DFT-HSE06 gives Al₂BeTeSe₃ in P1 (remark: doubtful: it includes the strain energy of another functional's geometry) a ΔH_mix relative to BeAl₂Te₄ (I4̄) and BeAl₂Se₄ (I4̄) of 16.51 meV per atom.